First-principles data

crystal & space group & system & method & result \\
\hline
orthorhombic barium zirconium titanium oxide (Ba₂ZrTiO₆) & Pmm2 & at 6 gigapascals & GGA-PBEsol & atomic volume 13.3 Å³ per atom \\
monoclinic lithium zirconium sulfide (LiZr₂S₄) & C2/m & ε_biax = -2.4% in the (100) plane & PET-OMat-S (machine-learned potential) & atomic volume 19.9 Å³ per atom \\
tetragonal hafnium titanium carbide (Hf₂TiC₃) & I4/mmm & - & GGA-PBE & atomic volume 11.8 Å³ per atom \\
cubic perovskite cesium lead fluoride & - & ε_biax = +1% in the (001) plane & GGA-PBE & lowest ω_opt(Γ) (< 0 if imaginary) -64.30 1/cm \\
trigonal HgZnSeTe & P3m1 & - & GGA-PBE & formation energy -0.34 eV atom⁻¹ \\
trigonal B₂AlP₂Sb & P3m1 & using the B₂AlP₂As cell parameters & GGA-PBEsol & theoretical Eg (direct) 1.137 eV \\
orthorhombic Li₂MnOF₄ & Cmc2₁ & - & PBE+U & formation energy -2.69 eV atom⁻¹ \\
W3CP2 & R32 & - & GGA-PBEsol & calculated density 13.35 g/cm^3; average nearest-neighbor distance 2.338 Å; lattice parameter a 5.424 Å; cell length c 9.161 Å; mean distance between the tungsten site and the 6 closest atoms 2.372 Å \\